Calculated properties

Formula  System  Method  Remark  Result
clean Cu(111)  ordered monolayer of the thiol C11H24OS (R-SH → RS* + ½ H2, R = 11-hydroxyundecyl), molecular coverage 4.55 nm⁻², 1 per periodic cell  optB88-vdW on rev-vdW-DF2 geometries  not checked against measurements; without the metal adatoms that real thiolates bind  reaction energy per molecule (from the uncoated surface and the gas, negative if favourable) -2.45 eV
bare monoclinic HfO2(001)  ordered monolayer of the phosphonic acid C8H19O3P (R-PO(OH)2 → RPO3H* + H*, R = octyl, H* on a surface anion), 2.53 molecules per nm², 2 per cell  rev-vdW-DF2  not checked against measurements; protons moved, so the layer isn't quite the equation's product; includes a rearrangement of the surface  reaction energy per molecule (from the uncoated surface and the gas, negative if favourable) -4.27 eV; reaction energy per area (from the uncoated surface and the gas, negative if favourable) -10.8 eV/nm²
clean α-Al2O3(0001) surface  ordered monolayer of the thiol C11H24S (R-SH → RS* + H*, R = undecyl, H* on a surface anion), molecular coverage 2.56 nm⁻², 1 per periodic cell  r2SCAN+rVV10 on rev-vdW-DF2 geometries  not checked against measurements  reaction energy per molecule (from the uncoated surface and the gas, negative if favourable) -2.43 eV